Sr2PtHg in Amm2, species: Cd Ga Ge Sn Tl Zn by r2SCAN+rVV10 => energy given off on taking up solid Cd 0.52 eV per Cd atom, first-step cadmium uptake by weight of starting material 9.8 %, energy given off on taking up solid Ga 1.23 eV per Ga atom, first-step gallium uptake by weight of starting material 6.1 %, reaction energy with solid Ge, positive when exothermic 1.23 eV per Ge atom, first-step germanium uptake by weight of starting material 12.7 %